Computed values

PBEsol gives the (110) surface of Sc2PtPd in Fm-3m (9.2 Å film) (remark: doubtful) a DOS within ~0.2 eV of E_F of 0.595 states/eV per atom. r2SCAN+rVV10 predicts that a freestanding sheet of AgP2BiSe6 in R-3, rhombohedral (2 layers) has an electron affinity of 3.96 eV.